Computed values

SnSSe in Pccm was studied in r2SCAN+D3(BJ), where its energy per atom referenced to the Ima2-ordered phase with 71% unlike pairs equals 0.663 meV/atom.
In5Ga2As7 in R3m was studied in SG4, where its volume per atom equals 27 Å³ per atom.
Se1 Zr3 in Cmcm was studied in PBEsol, where its volume per atom equals 20 Å³ per atom.
NbAlCo2 in Amm2 (on the lattice of NbIrCo2) was studied in r2SCAN, where its DOS near EF (about ±0.2 eV) equals 0.690 states/eV per atom.
Ag1 Mg1 Y2 in Ima2 was studied in PBEsol, where its DOS near EF (about ±0.4 eV) equals 0.926 states/eV per atom and its energy relative to the ordered P4mm structure equals 21.51 meV/atom.
Within r2SCAN, As3 B5 N1 P1 in Imm2 is found to have an electron band mass of 0.32 mₑ.
Within DD-r2SCANH, Ba1 Bi1 O6 Sb1 in P312 is found to have a theoretical band gap of 4.3 eV.
Within r2SCAN, Ca1 Co1 In1 in Pnma is found to have a volume per atom of 21 Å³ per atom.
Within WC, In1 Ni1 Sb1 in F-43m is found to have a DOS near EF (about ±0.2 eV) of 0.369 states/eV per atom and a Fermi velocity averaged over the Fermi surface of 7.440 10⁵ m/s.
Within PBEsol, Ga1 Li2 Pt2 in Immm is found to have a volume per atom of 15 Å³ per atom.
Within r2SCAN, Li2CaAsP in Cm is found to have a density of 2.943 g/cm^3, an average nearest-neighbour interatomic distance of 2.569 Å, a unit-cell parameter a of 10.62 Å, a b-axis lattice constant of 5.824 Å, a length of lattice vector c of 10.23 Å and a β (conventional cell) of 121.1 degrees.
Within WC, Br2 H1 In1 in I4/mcm is found to have a bulk modulus of 19 GPa.
Rh8Ni in I4/mmm (at 4 GPa) was studied in r2SCAN, where its DOS near EF (about ±0.2 eV) equals 1.481 states/eV per atom.
Nb3 O6 Sn1 in P6322 was studied in MACE-MPA-0 (machine-learned potential), where its volume per atom equals 15 Å³ per atom.
La2 Mg1 S6 Si1 in R-3 was studied in GAM, where its volume per atom equals 21 Å³ per atom.
Nb2 Se6 Sn1 in C2/m was studied in HSE06, where its theoretical band gap equals 0.0 eV.